Crystal & Symmetry & Functional & Remark & Mixing enthalpy with respect to Cmcm PbTe and Cmcm PbSe [meV/atom] \\
\hline
Pb2TeSe & Pmma & WC & doubtful: it includes the strain energy of another functional's geometry & 35.03 \\